Computed values

At the DFT (PBE) level, Li2NiZrO4 (space group C2/m) (-1.6% uniaxial strain along [010]) shows an electron effective mass m* of 2.42 mₑ. According to DFT (PBEsol), GaAl3Se6 (space group Cm) has an electron effective mass m* of 0.17 mₑ. According to DFT (PBE), rhombohedral AsAlO3 (space group R3m, rhombohedral) has an electron effective mass m* of 0.74 mₑ. According to GLLB-SC, monoclinic ordered GeS0.5Se0.5 (space group P21/m, monoclinic) (+1.5% uniaxial strain parallel to [010]) has an electron effective mass m* of 0.27 mₑ. According to DFT (PBEsol), Ge2SnSiO8 (space group Immm) (-1.6% biaxial strain in the (010) plane) has an electron effective mass m* of 0.28 mₑ. At the PBE+D3(BJ) level, Mg3Ga2O5Cl2 (space group I4/mmm) shows an electron effective mass m* of 0.42 mₑ. At the PBE+D3(BJ) level, monoclinic hafnium zirconium sulfide Hf2ZrS6 (space group C2/m, monoclinic) (remark: doubtful) shows an electron effective mass m* of 0.57 mₑ. At the DFT (PBE) level, cubic ordered BaHf0.5Zr0.5O3 (space group Fm-3m, cubic) (under biaxial strain of -1% in the (001) plane) shows an electron effective mass m* of 0.46 mₑ. At the RPBE+D3 level, monoclinic mercury zinc telluride Hg2ZnTe3 (space group C2, monoclinic) ((001) in-plane biaxial strain of +2%, no out-of-plane cell relaxation) shows an electron effective mass m* of 0.25 mₑ. According to r2SCAN meta-GGA, cubic CsPbCl3 (space group Pm-3m) has an electron effective mass m* of 0.28 mₑ. At the GLLB-SC level, trigonal ordered Cd0.25Mg0.75S0.75Te0.25 (space group P3m1, trigonal) (under biaxial strain of +2% in the (0001) plane) shows an electron effective mass m* of 0.28 mₑ. According to DFT (PBE), tetragonal ordered Hf0.25Zr0.5Ti0.25O2 (space group P-42m, tetragonal) (under biaxial strain of -0.75% in the (001) plane) (remark: doubtful) has an electron effective mass m* of 2.30 mₑ. According to mBJ, monoclinic ordered In0.75Al0.25N (space group Pm, monoclinic) (+2% uniaxial strain parallel to [100]) has an electron effective mass m* of 0.17 mₑ. According to DFT (PBE), HfTiO4 (space group P-4m2) (at 12 GPa) (remark: doubtful) has an electron effective mass m* of 1.04 mₑ. At the rev-vdW-DF2 level, WMo3S8 (space group Pmm2) (remark: doubtful) shows an electron effective mass m* of 0.71 mₑ. According to r2SCAN meta-GGA, triclinic ordered Mg0.25Cd0.5Zn0.25Se (space group P1, triclinic) has an electron effective mass m* of 0.13 mₑ. According to DFT (PBEsol), trigonal Zn2PI (space group P3m1, trigonal) has an electron effective mass m* of 0.18 mₑ. At the DFT (PBE) level, trigonal Al6PAs3Sb2 (space group P3m1, trigonal) (under biaxial strain of -0.8% in the (10-10) plane) shows an electron effective mass m* of 0.15 mₑ. At the DFT (PBEsol) level, cubic potassium tantalum vanadium oxide K2TaVO6 (space group Fm-3m, cubic) (remark: doubtful) shows an electron effective mass m* of 0.40 mₑ. According to r2SCAN meta-GGA, Al2TaNbO8 (space group C2) has an electron effective mass m* of 3.49 mₑ. According to DFT (PBE), monoclinic yttrium hafnium titanium oxide Y2HfTiO7 (space group Cm, monoclinic) (remark: doubtful) has an electron effective mass m* of 5.16 mₑ. At the DFT (PBE) level, monoclinic PbSnGeSi3N8 (space group Pm, monoclinic) (under biaxial strain of -1% in the (001) plane) shows an electron effective mass m* of 0.36 mₑ. According to TPSS, anosovite-type tantalum(V) nitride has an electron effective mass m* of 0.41 mₑ. According to DFT (PBE), tetragonal rubidium silver oxide RbAgO (space group I4/mmm, tetragonal) ((001) in-plane biaxial strain of -1.5%, no out-of-plane cell relaxation) has an electron effective mass m* of 0.55 mₑ.